Calculated properties

Calculations on a Cl atom (bonded to Si) of intact adsorbed SiH2Cl2 on pristine Mo(110) (coverage 0.89 per nm²) with r²SCAN+rVV10 (remark: at best metastable, as a reacted form is lower) yield a chlorine–silicon bond length of 2.06 Å and a height h above the top non-H atom of the adsorbate-free slab of 3.8 Å. Calculations on a Cl atom (in ClSi; bonded to Si) of reacted SiCl2 (split into ClSi (on Cu) and Cl (on Cu)) on pristine Cu(111) (coverage 1.14 per nm²) with r²SCAN+rVV10 (remark: other products may be lower) yield a chlorine–silicon bond length of 2.04 Å and a height h above the top non-H atom of the adsorbate-free slab of 3.7 Å. Calculations on a Cl atom (in Cl3Si; bonded to Si, and to Zn of the surface) of reacted SiCl4 (split into Cl3Si (on O and Zn) and Cl (on Ga)) on bare a-InGaZnO4 (coverage 0.86 per nm²) with r²SCAN+rVV10 (remark: one small patch, and a learned potential made the glass; other products may be lower) yield a chlorine–silicon bond length of 2.15 Å, a bond length between adsorbate Cl and surface Zn of 2.44 Å and a height h above the top non-H atom of the adsorbate-free slab of 0.6 Å. Calculations on a Cl atom (in ClH2Si; bonded to Si) of reacted SiH2Cl2 (split into ClH2Si (on As) and Cl (on Ga)) on pristine GaAs(110) (coverage 0.74 per nm²) with r²SCAN+rVV10 (remark: other products may be lower) yield a chlorine–silicon bond length of 2.08 Å and a height h above the top non-H atom of the adsorbate-free slab of 1.6 Å. With r²SCAN+rVV10, we obtain for a Cl atom (in Cl2Si; bonded to Si; one of 2 alike) of reacted SiCl2 (turned into Cl2H2NSi (with NH2 from the slab, on Si)) on (0001) surface of β-Si3N4 with NH2 and NH coverages of 6.0 and 6.0 nm⁻² (coverage 0.67 per nm²) (remark: other products may be lower) a chlorine–silicon bond length of 2.09 Å and a height h above the top non-H atom of the adsorbate-free slab of 1.6 Å. Calculations on a Cl atom (bonded to Si and Co of the surface) of reacted SiH3Cl (split into SiH3 (on Co and Si) and Cl (on Co and Si)) on bare CoSi2(111), ending in a Si-Co-Si trilayer (coverage 0.91 per nm²) with r²SCAN+rVV10 (remark: other products may be lower) yield a bond length between adsorbate Cl and surface Si of 2.19 Å, a bond length between adsorbate Cl and surface Co of 2.38 Å and a height h above the top non-H atom of the adsorbate-free slab of 1.7 Å. Calculations on a Cl atom (in Cl3Si; bonded to Si; one of 3 alike) of the adsorbed product of the step Si-H* + SiCl4 → Si-SiCl3* + HCl on H-covered Si(100)-p(2×1) with all dimers doubly occupied (one H per dimer Si) (coverage 0.85 per nm²) with r²SCAN+rVV10 (remark: the product may have lower forms) yield a chlorine–silicon bond length of 2.05 Å and a height h above the top non-H atom of the adsorbate-free slab of 3.2 Å. Calculations on a Cl atom (bonded to Si, and to Ru of the surface) of intact adsorbed Si(nPr)Cl3 on (0001) face of ruthenium with 25% of its hcp hollows filled by oxygen in a 2×2 superstructure (coverage 0.99 per nm²) with r²SCAN+rVV10 (remark: at best metastable, as a reacted form is lower) yield a chlorine–silicon bond length of 2.11 Å, a bond length between adsorbate Cl and surface Ru of 2.62 Å and a height h above the top non-H atom of the adsorbate-free slab of 1.4 Å. Calculations on a Cl atom (in Cl3Si; bonded to Si; one of 2 alike) of reacted SiCl4 (split into Cl3Si (on Ni and Si) and Cl (on Si)) on pristine (010) facet of Pnma NiSi (smallest lattice constant b) (coverage 0.89 per nm²) with r²SCAN+rVV10 (remark: the thin slab distorts; the surface is metastable, as it has a lower form; other products may be lower) yield a chlorine–silicon bond length of 2.04 Å and a height h above the top non-H atom of the adsorbate-free slab of 3.6 Å.